First-principles data

According to HSE06 on r²SCAN geometries, an O atom (bonded to 1 In, 1 Ga and 1 Zn; 2.51 Å from the defect) at an O vacancy holding one H (charge -1; as H on metal; the missing O was bonded to 1 In, 1 Ga and 1 Zn; nearest metals Ga at 1.6 Å, In at 1.9 Å, Zn at 1.9 Å, Ga at 3.2 Å and In at 3.5 Å) in amorphous InGaZnO4 generated with a cooling rate of 3 K/ps (remark: such values missed their lab check; a learned potential made the glass; metals trap two of the electrons, and in HSE06 such forms are almost never as stable as charge +1; includes a lasting rearrangement of the glass; the sign means little, as η is near 1) has a C_Q (e²qQ/h) of ¹⁷O of -3.57 MHz.
At the LAK on r²SCAN geometries level, an O atom (bonded to 1 In and 2 Ga; 3.83 Å from the defect) at an O vacancy holding one H (charge +1; as H on metal; the missing O was bonded to 3 Ga; nearest metals Ga at 1.8 Å, Ga at 2.0 Å, Ga at 2.1 Å, Ga at 3.1 Å and Ga at 3.6 Å) in amorphous ternary oxide containing indium and gallium in a mole ratio of 1 to 5 (remark: such values missed their lab check; a learned potential made the glass) shows a C_Q (e²qQ/h) of ¹⁷O of 4.52 MHz.